Relaxed structures from a DFT study of interstitial Fe in GaN (P63mc)

They can include metastable forms and reference structures, such as a clean host or a free molecule. Learned potentials proposed many of the starting structures, and made any amorphous part.

A periodic cell (FeGa78N78, charge +2, net moment 4 μB), relaxed in HSE06:
157
Lattice="11.1438 -2.7574 5.1846 -1.592 -8.2721 10.3692 6.3679 -5.5148 -10.3692" pbc="T T T"
N 7.958 -6.438 -8.415
Ga 6.372 -7.359 -7.78
N 6.376 -7.36 -5.828
N 9.552 -7.354 -5.826
N 12.738 -7.364 -5.814
N 4.811 -4.619 -5.825
Ga 6.373 -9.194 -5.189
Ga 4.793 -6.463 -5.183
Ga 7.961 -6.437 -5.191
Ga 11.138 -6.439 -5.22
N 12.735 -9.275 -3.275
N 6.371 -9.193 -3.238
N 9.554 -9.192 -3.235
N 15.917 -9.195 -3.23
N 4.777 -6.433 -3.235
N 7.959 -6.432 -3.234
N 11.143 -6.435 -3.231
N 3.187 -3.684 -3.182
N 6.353 -3.674 -3.233
Ga 12.735 -7.484 -2.76
Ga 4.78 -10.107 -2.604
Ga 7.958 -10.11 -2.596
Ga 11.122 -10.141 -2.6
Ga 14.346 -10.142 -2.597
Ga 6.366 -7.361 -2.598
Ga 9.536 -7.363 -2.598
Ga 15.933 -7.364 -2.596
Ga 4.794 -4.612 -2.559
Ga 7.928 -4.6 -2.596
Fe 12.734 -5.516 -1.304
N 4.786 -10.116 -0.654
N 12.733 -7.36 -0.665
N 3.182 -7.339 -0.654
N 11.138 -4.592 -0.664
N 6.366 -12.867 -0.622
N 7.956 -10.121 -0.644
N 11.141 -10.112 -0.646
N 14.329 -10.106 -0.645
N 6.357 -7.357 -0.647
N 9.512 -7.377 -0.642
N 4.781 -4.595 -0.624
N 7.96 -4.599 -0.644
N 3.185 -1.838 -0.627
Ga 3.214 -9.174 -0.053
Ga 7.961 -11.954 0.005
Ga 11.141 -11.957 0
Ga 14.324 -11.95 -0.002
Ga 4.774 -11.947 -0.002
Ga 6.371 -9.195 -0.008
Ga 9.536 -9.221 0.001
Ga 12.733 -9.23 -0.001
Ga 4.774 -6.435 -0.001
Ga 7.925 -6.437 0.002
Ga 3.184 -3.677 0.007
Ga 6.366 -3.671 0.007
Ga 1.591 -0.921 0.007
Ga 11.006 -6.512 0.119
Ga 14.459 -6.514 0.12
N 3.253 -9.152 1.908
N 6.381 -9.187 1.944
N 12.734 -9.185 1.941
N 4.783 -6.427 1.948
N 9.558 -3.679 1.943
N 9.554 -14.707 1.962
N 4.771 -11.946 1.952
N 7.96 -11.949 1.958
N 11.145 -11.948 1.956
N 14.328 -11.945 1.951
N 9.556 -9.192 1.95
N 1.592 -6.437 1.954
N 7.961 -6.437 1.95
N 11.131 -6.44 2.001
N 3.183 -3.677 1.954
N 6.374 -3.676 1.957
Ga 6.366 -12.874 2.578
Ga 9.551 -12.868 2.586
Ga 12.739 -12.866 2.583
Ga 4.811 -10.112 2.584
Ga 7.964 -10.109 2.583
Ga 11.143 -10.111 2.588
Ga 14.329 -10.106 2.582
Ga 6.366 -7.352 2.589
Ga 9.524 -7.371 2.625
Ga 12.731 -7.368 2.62
Ga 3.198 -7.324 2.587
Ga 1.593 -4.592 2.589
Ga 4.775 -4.593 2.581
Ga 7.963 -4.602 2.585
Ga 11.131 -4.59 2.62
Ga 3.182 -1.84 2.587
Ga 6.37 -1.839 2.587
N 14.332 -15.632 4.542
N 6.365 -12.875 4.531
N 1.596 -10.109 4.521
N 4.774 -10.114 4.538
N 7.957 -10.098 4.534
N 11.145 -10.106 4.543
N 3.177 -7.357 4.539
N 6.364 -7.352 4.541
N 1.597 -4.589 4.542
N 4.767 -4.606 4.533
N 7.972 -4.608 4.534
N 9.549 -12.863 4.554
N 12.745 -12.865 4.552
N 9.549 -7.359 4.561
N 12.735 -7.353 4.556
N 11.143 -4.599 4.556
Ga 12.745 -14.713 5.149
Ga 7.936 -11.932 5.133
Ga 11.147 -11.94 5.15
Ga 6.369 -3.714 5.133
Ga 4.801 -11.948 5.185
Ga 3.215 -9.175 5.187
Ga 6.368 -9.184 5.18
Ga 9.55 -9.196 5.187
Ga 12.736 -9.191 5.186
Ga 1.608 -6.407 5.19
Ga 4.776 -6.437 5.179
Ga 7.957 -6.442 5.186
Ga 11.141 -6.437 5.193
Ga 3.187 -3.675 5.177
Ga 9.551 -3.681 5.186
N 12.735 -14.708 7.137
N 11.145 -11.95 7.139
N 7.889 -11.909 7.095
N 3.173 -9.198 7.13
N 6.353 -9.185 7.133
N 9.55 -9.2 7.141
N 7.959 -6.451 7.137
N 1.591 -6.436 7.139
N 4.764 -6.45 7.132
N 11.142 -6.438 7.141
Ga 9.44 -12.804 7.61
Ga 12.848 -12.806 7.611
Ga 1.601 -10.105 7.807
Ga 4.772 -10.109 7.78
Ga 7.941 -10.08 7.772
Ga 11.145 -10.096 7.776
Ga 3.177 -7.359 7.781
Ga 6.36 -7.353 7.776
Ga 9.553 -7.357 7.774
Ga -0.001 -7.321 7.811
N 4.775 -10.11 9.731
N 7.96 -10.108 9.725
N 11.143 -10.066 9.731
N 3.182 -7.357 9.732
N 6.366 -7.352 9.73
N 9.549 -7.342 9.727
Ga 7.926 -11.929 10.37
Ga 3.186 -9.191 10.378
Ga 6.361 -9.186 10.37
Ga 9.535 -9.163 10.372
Ga 11.143 -11.794 10.49
N 6.37 -9.192 12.325
N 9.551 -9.192 12.321
N 11.142 -11.938 12.373
Ga 7.962 -10.109 12.957

A periodic cell (FeGa78N78, charge +1, net moment 3 μB), relaxed in HSE06:
157
Lattice="11.1438 -2.7574 5.1846 -1.592 -8.2721 10.3692 6.3679 -5.5148 -10.3692" pbc="T T T"
N 7.957 -6.436 -8.418
Ga 6.371 -7.358 -7.78
N 6.371 -7.358 -5.827
N 9.549 -7.353 -5.826
N 12.736 -7.36 -5.815
N 4.794 -4.609 -5.824
Ga 6.37 -9.193 -5.189
Ga 4.783 -6.449 -5.185
Ga 7.957 -6.435 -5.19
Ga 11.137 -6.437 -5.203
N 12.734 -9.287 -3.27
N 6.369 -9.192 -3.236
N 9.551 -9.195 -3.233
N 15.917 -9.197 -3.23
N 4.775 -6.433 -3.234
N 7.954 -6.431 -3.233
N 11.132 -6.44 -3.235
N 3.181 -3.681 -3.203
N 6.347 -3.671 -3.234
Ga 12.733 -7.511 -2.703
Ga 4.78 -10.111 -2.603
Ga 7.956 -10.112 -2.595
Ga 11.119 -10.144 -2.592
Ga 14.348 -10.146 -2.592
Ga 6.363 -7.357 -2.597
Ga 9.536 -7.36 -2.593
Ga 15.931 -7.362 -2.592
Ga 4.775 -4.603 -2.576
Ga 7.917 -4.598 -2.592
Fe 12.734 -5.515 -1.591
N 4.787 -10.114 -0.651
N 6.366 -12.866 -0.629
N 7.959 -10.116 -0.642
N 11.139 -10.119 -0.642
N 14.33 -10.117 -0.641
N 6.362 -7.354 -0.645
N 9.527 -7.366 -0.64
N 12.732 -7.386 -0.618
N 3.185 -7.341 -0.649
N 4.775 -4.593 -0.632
N 7.949 -4.594 -0.641
N 11.113 -4.579 -0.617
N 3.183 -1.838 -0.633
Ga 7.959 -11.951 0.003
Ga 11.139 -11.956 0.004
Ga 14.326 -11.954 0
Ga 4.775 -11.947 -0.002
Ga 3.21 -9.176 -0.045
Ga 6.373 -9.191 -0.008
Ga 9.545 -9.206 0
Ga 12.733 -9.222 0.006
Ga 4.776 -6.431 -0.004
Ga 7.942 -6.434 -0.001
Ga 3.18 -3.676 0
Ga 6.361 -3.671 0.005
Ga 1.59 -0.921 -0.001
Ga 11.07 -6.475 0.06
Ga 14.393 -6.476 0.061
N 6.385 -9.184 1.945
N 3.265 -9.145 1.913
N 4.787 -6.422 1.947
N 9.551 -14.706 1.96
N 11.143 -11.95 1.959
N 4.775 -11.945 1.952
N 7.96 -11.948 1.957
N 14.328 -11.949 1.955
N 9.558 -9.191 1.951
N 12.733 -9.195 1.953
N 1.595 -6.434 1.954
N 7.962 -6.434 1.95
N 11.134 -6.437 1.981
N 3.181 -3.675 1.952
N 6.37 -3.673 1.957
N 9.548 -3.673 1.954
Ga 6.366 -12.872 2.581
Ga 9.55 -12.868 2.59
Ga 12.737 -12.866 2.59
Ga 4.817 -10.111 2.59
Ga 7.968 -10.106 2.583
Ga 11.143 -10.112 2.592
Ga 14.328 -10.108 2.585
Ga 9.539 -7.361 2.607
Ga 12.73 -7.362 2.602
Ga 3.202 -7.317 2.591
Ga 6.371 -7.348 2.589
Ga 1.592 -4.592 2.59
Ga 4.775 -4.588 2.582
Ga 7.961 -4.598 2.587
Ga 11.134 -4.592 2.602
Ga 3.18 -1.839 2.588
Ga 6.368 -1.836 2.591
N 14.33 -15.627 4.546
N 6.36 -12.872 4.534
N 4.783 -10.109 4.541
N 7.959 -10.098 4.536
N 11.144 -10.108 4.546
N 12.733 -7.354 4.55
N 3.185 -7.349 4.541
N 6.367 -7.349 4.542
N 1.594 -4.592 4.543
N 4.767 -4.6 4.535
N 7.969 -4.605 4.538
N 9.546 -12.863 4.554
N 12.744 -12.864 4.553
N 1.619 -10.095 4.568
N 9.55 -7.358 4.553
N 11.142 -4.597 4.55
Ga 7.936 -11.934 5.14
Ga 6.368 -3.706 5.141
Ga 12.741 -14.709 5.167
Ga 4.783 -11.946 5.183
Ga 11.145 -11.943 5.168
Ga 3.207 -9.177 5.193
Ga 6.37 -9.183 5.182
Ga 9.552 -9.193 5.186
Ga 12.736 -9.19 5.184
Ga 1.6 -6.421 5.187
Ga 4.776 -6.434 5.181
Ga 7.96 -6.44 5.184
Ga 11.142 -6.435 5.186
Ga 3.183 -3.675 5.18
Ga 9.552 -3.679 5.184
N 12.743 -14.713 7.135
N 7.876 -11.902 7.099
N 11.144 -11.94 7.136
N 3.179 -9.193 7.141
N 6.352 -9.181 7.134
N 9.548 -9.198 7.14
N 7.961 -6.453 7.137
N 1.589 -6.436 7.139
N 4.764 -6.449 7.134
N 11.142 -6.438 7.138
Ga 9.413 -12.789 7.666
Ga 12.873 -12.79 7.667
Ga 1.594 -10.108 7.788
Ga 4.769 -10.108 7.781
Ga 7.938 -10.075 7.778
Ga 11.145 -10.099 7.78
Ga 3.176 -7.359 7.782
Ga 6.359 -7.351 7.778
Ga 9.555 -7.358 7.776
Ga -0.003 -7.339 7.794
N 4.773 -10.108 9.734
N 7.952 -10.102 9.729
N 11.143 -10.085 9.732
N 3.18 -7.356 9.735
N 6.364 -7.351 9.732
N 9.551 -7.35 9.73
Ga 7.932 -11.933 10.376
Ga 11.142 -11.868 10.431
Ga 3.181 -9.192 10.374
Ga 6.359 -9.186 10.373
Ga 9.542 -9.18 10.371
N 6.366 -9.189 12.328
N 9.55 -9.193 12.322
N 11.14 -11.942 12.352
Ga 7.959 -10.108 12.961
